niobia in P-1, No. 2, substitutional Ga impurity at the Nb site (GaNb), substitution level 1/8 by r²SCANh (remark: doubtful) -> calculated maximum bandgap in the neighbourhood of the Fermi energy 1.819 eV; vs lab value: Nb2O5 (phase not stated): band gap 3.4 eV (n-type)
NbRu5Si4 in P4/mmm, (110) surface, 8.2 Å film by PET-OMAD-S (machine-learned potential) -> specific surface energy 2.15 J/m2
silver gallium telluride(11-20) surface in R3m, No. 160, 8.9 Å thick by DFT (PBEsol) -> calculated band-gap energy 0.71 eV; vs lab value: bulk AgGaTe2 (chalcopyrite, I-42d): band gap 1.32 eV (direct)
Mg3MnO4 in Pmmm by TASK -> highest spin moment of any atom 4.550 μB
Ru2CoAl3 in Fmmm, No. 69, substitutional Zn impurity at the Al site (ZnAl) (next to 2 Co and 6 Ru), substitution level 1/12 by DFT (LDA) (remark: doubtful: it includes the strain energy of another functional's geometry) -> ΔE_sub 1.55 eV
strontium hafnate in R-3, No. 148, neutral Hf interstitial (Hf_i), 30-atom simulation cell, with respect to the elemental phases by DFT (PBEsol) (remark: doubtful: two programs disagree under PBEsol) -> E_form 3.36 eV
orthorhombic MgGeN2 in Pna21 by DFT (r2SCAN) -> harmonic mean of the directional hole effective masses 0.630 m₀
BaVS2O8 in R-3, No. 148, neutral O vacancy (Vac_O) (3-fold site), 36-atom simulation cell, with respect to the elemental phases by DFT (r2SCAN) -> E_form 3.13 eV
YZnGeN3 in Cc, Ga substituting for Ge, 1 in 6 by r²SCAN+D3(BJ)-ATM -> calculated maximum bandgap in the neighbourhood of the Fermi energy 2.434 eV, calculated energy gap between occupied and unoccupied states 0.086 eV
gallium(II) sulfide in R-3m, No. 166, substitutional vanadium impurity at the S site, with 12.5% vanadium by optPBE-vdW -> net μ_spin per cell 1 μB, highest spin moment of any atom 1.153 μB
Cu2CdGeSeS3 in Cm, No. 8 by DFT (PBEsol) -> median of the optical transition energies 3.340 eV, mixing energy relative to Cu2CdGeSe4 and Cu2CdGeS4 in the I-42m structure 3.159 meV/atom
CaHf2Ni9 in C2/m, No. 12, substitutional Pt impurity at the Ni site (PtNi) (site 2 of 3), substitution level 1/27 by AM05 (remark: doubtful) -> net μ_spin per cell 0.006 μB
Bi3O4Br in P4/mmm, No. 123, substitutional Cd impurity at the Bi site (CdBi) (8-fold site), substitution level 1/12 by DFT (r2SCAN) -> lattice constant a 3.926 Å, c-axis length 9.313 Å, mean dopant-site bond length (CN = 8) 2.433 Å, relative change in mean atomic volume -1.523 %
Ca4AsP7 in Cm, No. 8 by DFT (r2SCAN) -> average distance d_avg from As to the 2 nearest atoms 2.445 Å, average distance d_avg from P to the 2 nearest atoms 2.279 Å
MgCdS2 in R3m, No. 160, neutral Cd vacancy (VCd) (site 1 of 2), 32-atom simulation cell, with respect to the elemental phases by hybrid DFT (HSE06) (remark: doubtful: it includes the strain energy of another functional's geometry) -> E_form 4.90 eV
Hf2CSb(11-20) surface in P63/mmc, No. 194, 8.4 Å thick by DFT (PBEsol) -> specific surface energy 1.97 J/m2